Within HISS, a (10-10)-oriented ThFr2I6 surface [P-3m1] (21.8 Å film) (remark: doubtful: it includes the strain energy of another functional's geometry) is found to have an E_surf of 0.06 J/m^2. Within MACE-MPA-0 (machine-learned potential), a (0 1 0)-oriented Pd3Rb2S4 surface [Fddd] (10.7 Å film) is found to have an E_surf of 0.67 J/m^2. a (1 1 0)-oriented InIr4Sc5 surface [P4/mmm] (6.6 Å film) was studied in DFT-PBEsol, where its E_surf equals 1.78 J/m^2. Within hybrid DFT (HSE06), a (1 1 1)-oriented In2Pd surface [Fm-3m] (14.7 Å film) (remark: doubtful: it includes the strain energy of another functional's geometry) is found to have an E_surf of 0.79 J/m^2. Within MACE-MPA-0 (machine-learned potential), a (0 1 0)-oriented CdPb5S6 surface [C2/m] (18.5 Å film) is found to have an E_surf of 0.28 J/m^2. Within DFT-PBEsol, a (1 1 0)-oriented AlLa2Mg surface [Fm-3m] (10.8 Å film) is found to have an E_surf of 0.92 J/m^2. Within rigid-ion Morse (force field), a (0 1 0)-oriented ZrCaO3 surface [Cmcm] (15.5 Å film) is found to have an E_surf of 1.89 J/m^2. The (001) surface of La2PdIn2 [C2/m] (11.3 Å film) was studied in r2SCAN+SOC (remark: doubtful: it includes the strain energy of another functional's geometry), where its E_surf equals 0.80 J/m^2. Within HISS+SOC, the (010) surface of PbSn2Te3 [Immm] (15.9 Å film) (remark: doubtful: it includes the strain energy of another functional's geometry) is found to have an E_surf of 0.18 J/m^2. The (010) surface of BaI2O6 [C2/c] (7.9 Å film) was studied in vdW-DF-cx (remark: doubtful: it includes the strain energy of another functional's geometry), where its E_surf equals 0.46 J/m^2. Within DFT-PBEsol, a (11-20)-oriented CrN surface [P63/mmc] (4.0 Å film) is found to have an E_surf of 2.92 J/m^2. a (1 0 0)-oriented SnRhSr surface [P4/nmm] (9.0 Å film) was studied in HSEsol (remark: doubtful: it includes the strain energy of another functional's geometry), where its E_surf equals 0.77 J/m^2. a (1 1 0)-oriented SnAuYCa surface [F-43m] (5.2 Å film) was studied in HISS+SOC (remark: doubtful: it includes the strain energy of another functional's geometry), where its E_surf equals 0.65 J/m^2. Within r2SCAN+rVV10, a (11-20)-oriented CrAgTe2 surface [R-3m] (7.9 Å film) is found to have an E_surf of 0.55 J/m^2. a (10-10)-oriented Ni3Sc2Si surface [P63/mmc] (12.8 Å film) was studied in hybrid DFT (HSE06) (remark: doubtful: it includes the strain energy of another functional's geometry), where its E_surf equals 1.90 J/m^2. Within hybrid DFT (HSE06), a (1 0 1)-oriented IrNb surface [P4/mmm] (4.6 Å film) (remark: doubtful: it includes the strain energy of another functional's geometry) is found to have an E_surf of 2.34 J/m^2.